Computed values

harmonic transition-state theory on rev-vdW-DF2 gives the reaction CH2NCCH* → CHCN* + CH2* on Al/Cu-terminated η2-CuAl(001) (axes b < c < a) (remark: this method missed its lab check on barriers) a log10 of the forward rate coefficient in s⁻¹ at 200 °C of 0.9, a log10 of the forward rate coefficient in s⁻¹ at 300 °C of 3.3, a log10 of the forward rate coefficient in s⁻¹ at 400 °C of 5.0, a log10(k_rev/s⁻¹) at 300 °C, per site at unit coverages of -1.8 and a log10 of the reaction probability per gas-surface collision at 300 °C of 0.0.
harmonic transition-state theory on rev-vdW-DF2 predicts that the surface step dmap* + CH3CH2OH* → Hdmap* + CH3CH2O* over the (111) facet of Ni (Hdmap: 1-dimethylamino-2-propanol, dmap: 1-dimethylamino-2-propoxide) (remark: this method missed its lab check on barriers; the saddle has no imaginary mode on a rigid slab) has a log10(k_f/s⁻¹) at 200 °C, per site at unit coverages of 7.9, a log10(k_f/s⁻¹) at 300 °C, per site at unit coverages of 8.6, a log10(k_f/s⁻¹) at 400 °C, per site at unit coverages of 9.0 and a log10(k_rev/s⁻¹) at 300 °C, per site at unit coverages of 10.0.
harmonic transition-state theory on optB88-vdW//rev-vdW-DF2 gives CHCHCH* dissociation to C2H2* + CH* on NiAl(100)-Al (remark: the same calculation in rev-vdW-DF2 missed its lab check on barriers; a much lower path may exist) a log10 of the forward rate coefficient in s⁻¹ at 200 °C of -7.8, a log10 of the forward rate coefficient in s⁻¹ at 300 °C of -4.2, a log10 of the forward rate coefficient in s⁻¹ at 400 °C of -1.6 and a log10(k_rev/s⁻¹) at 300 °C, per site at unit coverages of -2.9.
harmonic transition-state theory on r2SCAN+rVV10//rev-vdW-DF2 predicts that the SiH3Cl* → SiH2Cl* + H* step on Co/Si-terminated CoSi(100) carrying 3.2 preadsorbed N,N'-dimethylacetamidinate (Me-amd) ligands per nm² (1.56 nm² cell, Me-amd: N,N'-dimethylacetamidinate) (remark: the same calculation in rev-vdW-DF2 missed its lab check on clean surfaces' barriers; the surface itself rearranges; the layer rearranges into a higher form than its reference, and a lower one may exist; it may split as it lands; the layer has a lower arrangement that the search missed; the slab's lower magnetic state isn't used) has a log10 of the forward rate coefficient in s⁻¹ at 200 °C of 11.7, a log10 of the forward rate coefficient in s⁻¹ at 300 °C of 12.0 and a log10 of the forward rate coefficient in s⁻¹ at 400 °C of 12.2.
harmonic transition-state theory on optB88-vdW//rev-vdW-DF2 predicts that dissociation of adsorbed SiHCl3 into SiCl3* and H* on Ni-terminated δ-Ni2Si(100) (lattice parameters b < a < c) bearing 13.4 Si atoms per nm² (lateral cell area: 1.05 nm²) (remark: the same calculation in rev-vdW-DF2 missed its lab check on clean surfaces' barriers; the surface itself rearranges) has a log10 of the forward rate coefficient in s⁻¹ at 200 °C of 5.8, a log10 of the forward rate coefficient in s⁻¹ at 300 °C of 6.9, a log10 of the forward rate coefficient in s⁻¹ at 400 °C of 7.6, a log10(k_rev/s⁻¹) at 300 °C, per site at unit coverages of -2.9 and a log10 of the reaction probability per gas-surface collision at 300 °C of -4.3.
harmonic transition-state theory on optB88-vdW//rev-vdW-DF2 predicts that the elementary step Mo(CH2CHCHCH2)3* → Mo(CH2CHCHCH2)2* + CH2CHCHCH2* on Mo(110) at an O precoverage of 11.4 nm⁻² (lateral cell area: 1.75 nm²) (remark: the same calculation in rev-vdW-DF2 missed its lab check on clean surfaces' barriers; the layer has a lower arrangement that the search missed; the barrier may be far too high, as the path may not begin at the reactant's lowest pose; the layer rearranges into a higher form than its reference, and a lower one may exist; only an estimate, as no saddle converged; may be too fast, as any rise to the separated fragments isn't counted) has a log10 of the forward rate coefficient in s⁻¹ at 200 °C of -7.7, a log10 of the forward rate coefficient in s⁻¹ at 300 °C of -4.0 and a log10 of the forward rate coefficient in s⁻¹ at 400 °C of -1.4.
harmonic transition-state theory on optB88-vdW//rev-vdW-DF2 gives the reaction Al(Me-amd)* → Al* + Me-amd* on Al-terminated Ni2Al3(10-11) (Me-amd: N,N'-dimethylacetamidinate) (remark: the same calculation in rev-vdW-DF2 missed its lab check on barriers) a log10 of the forward rate coefficient in s⁻¹ at 200 °C of 6.7, a log10 of the forward rate coefficient in s⁻¹ at 300 °C of 7.9, a log10 of the forward rate coefficient in s⁻¹ at 400 °C of 8.7 and a log10(k_rev/s⁻¹) at 300 °C, per site at unit coverages of 2.8.
harmonic transition-state theory on r2SCAN+rVV10//rev-vdW-DF2 predicts that SiI2N(CH3)2* → SiIN(CH3)2* + I* on Si/Ti-terminated Ti5Si3(0001) (remark: the same calculation in rev-vdW-DF2 missed its lab check on barriers; run without spin, with rev-vdW-DF2's change with spin added; the program warned about an electronic state) has a log10 of the forward rate coefficient in s⁻¹ at 200 °C of 3.9, a log10 of the forward rate coefficient in s⁻¹ at 300 °C of 5.4, a log10 of the forward rate coefficient in s⁻¹ at 400 °C of 6.5 and a log10(k_rev/s⁻¹) at 300 °C, per site at unit coverages of -6.5.
harmonic transition-state theory on r2SCAN+rVV10//rev-vdW-DF2 gives the reaction Zr(cyclo[CCHCHCHCH])CpCl2* → ZrCpCl2* + cyclo[CCHCHCHCH]* on Si-terminated ZrSi2(021) (axes c < a < b) (remark: the same calculation in rev-vdW-DF2 missed its lab check on barriers; the saddle has no imaginary mode on a rigid slab; the barrier may be too low, as DFT didn't follow the whole path; DFT didn't follow the whole path) a log10 of the forward rate coefficient in s⁻¹ at 200 °C of -3.2, a log10 of the forward rate coefficient in s⁻¹ at 300 °C of -0.4, a log10 of the forward rate coefficient in s⁻¹ at 400 °C of 1.7 and a log10(k_rev/s⁻¹) at 300 °C, per site at unit coverages of -3.8.
harmonic transition-state theory on r2SCAN+rVV10//rev-vdW-DF2 gives the reaction C2H6* → 2 CH3* on Mo/Si-terminated tetragonal MoSi2(110) (remark: the same calculation in rev-vdW-DF2 missed its lab check on barriers) a log10 of the forward rate coefficient in s⁻¹ at 200 °C of -17.1, a log10 of the forward rate coefficient in s⁻¹ at 300 °C of -12.0, a log10 of the forward rate coefficient in s⁻¹ at 400 °C of -8.4, a log10(k_rev/s⁻¹) at 300 °C, per site at unit coverages of -6.9 and a log10 of the reaction probability per gas-surface collision at 300 °C of -23.3.
harmonic transition-state theory on rev-vdW-DF2 predicts that the reaction Ru(MeCp)2* → Ru(cyclo[C(CH2)CHCHCHCH])(MeCp)* + H* on Ru(0001) precovered with 7.5 O per nm² (lateral cell area: 1.59 nm²) (remark: this method missed its lab check on clean surfaces' barriers; the barrier may be too high, as the path starts above the reactants' lowest state; may be too fast, as any rise to the separated fragments isn't counted) has a log10 of the forward rate coefficient in s⁻¹ at 200 °C of 4.7, a log10 of the forward rate coefficient in s⁻¹ at 300 °C of 6.2 and a log10 of the forward rate coefficient in s⁻¹ at 400 °C of 7.2.
harmonic transition-state theory on optB88-vdW//rev-vdW-DF2 gives Hf(HCl)(NH2)Cl2* → Hf(NH2)Cl2* + HCl* on Hf/N-terminated HfN(100) (remark: the same calculation in rev-vdW-DF2 missed its lab check on barriers; freeing the products takes more than this barrier; a reactant or product has no intact minimum; further bonds break past the saddle) a log10 of the forward rate coefficient in s⁻¹ at 200 °C of 9.7, a log10 of the forward rate coefficient in s⁻¹ at 300 °C of 10.2 and a log10 of the forward rate coefficient in s⁻¹ at 400 °C of 10.5.